Computed values

Within r²SCAN+rVV10, CdZn2Te3 in Cc is found to have a calculated least direct gap of 1.56 eV and a calculated band gap with spin-orbit coupling of 1.29 eV. La on Zr's site next to Sr on Hf's site in HfZrO4 in Pc (an ordered alloy) was studied in HSE, where its net spin moment (charge 0) equals 1 μB, its net spin moment (charge -1) equals 0 μB and its net spin moment (charge -3) equals 0 μB. Within r²SCAN with HSE06 band edges, Cu_Ca in CuCaAs in P6₃/mmc, no. 194 (in the growth that favours it most) is found to have a formation energy with Fermi level in mid gap of 0.42 eV. Liᵢ in cooperite (platinum(II) sulfide) was studied in DD-RSH-CAM, where its transition level above valence band (+1/0) equals 1.65 eV and its transition level below conduction band (+1/0) equals 0.02 eV.